HfTaS₂Se₂ (space group No. 12), ultrathin sheet, 1 layer / PET-MAD-S 1.6 (machine-learned potential) (remark: doubtful: it includes the strain energy of another functional's geometry) / formation energy -1.3 eV per atom
WRu12 (space group Im-3) / HSE06 / density of states within about 0.4 eV of the Fermi level 0.895 states/eV per atom